First-principles data

Formula; Symmetry; Case; Method; Computed CBM − VBM energy difference with spin-orbit interaction (negative for overlap) [eV]
ScInTe3 (scandium indium telluride); Cmc21; temperature: 300, doping: 20; r2SCAN's bands with HSE06's correction to the gap (with spin-orbit coupling); 0.90
TlAlTe2 (thallium aluminum telluride); I4/mcm; temperature: 300, doping: 20; r2SCAN's bands with HSE06's correction to the gap (with spin-orbit coupling); 0.90
Ag2CdSnTeSe3; Cm; temperature: 300, doping: 20; DFT (r2SCAN); 0.06
layered hexagonal MgMoN2; -; temperature: 300, doping: 20; r2SCAN's bands with HSE06's correction to the gap (with spin-orbit coupling); 1.24
RbInTe2 (rubidium indium telluride); I4/mcm; temperature: 300, doping: 20; r2SCAN's bands with HSE06's correction to the gap (with spin-orbit coupling); 1.66
AuInSe2 (gold indium selenide); I-42m; temperature: 300, doping: 20; r2SCAN's bands with HSE06's correction to the gap (with spin-orbit coupling); 2.24
KAlSb4 (potassium aluminum antimonide); Pnma; temperature: 300, doping: 20; r2SCAN's bands with HSE06's correction to the gap (with spin-orbit coupling); 0.64
Rb3AuPb4 intermetallic; Pmmn; temperature: 300, doping: 20; r2SCAN's bands with HSE06's correction to the gap (with spin-orbit coupling); 0.71